Computed values

amorphous InGaZnO4 (cooled at 3 K/ps), O atom (bonded to 2 In and 2 Zn at 1.94 to 2.27 Å), defect-free, quenched sample 5 / HSE06 on r²SCAN geometries (remark: such values missed their lab check; a learned potential made the glass) / ¹⁷O QCC (C_Q) 2.58 MHz